Compound, Symmetry, Functional, Result
W2Mo2GeSi7, "P4mm, tetragonal", revTPSS, density of states N(E) averaged over approximately EF ± 0.4 eV 0.120 states/eV per atom
Co2PtPd, P4/mmm, EAM (force field), softest optical mode frequency at q = 0 (negative if unstable) 96.29 cm-1